DFT results

| compound | symmetry | theory | theoretical smallest direct gap [eV] |
|---|---|---|---|
| ordered In₀.₂₅Ga₀.₂₅Al₀.₅Sb | Cm | HSE06@PBE | 1.104 |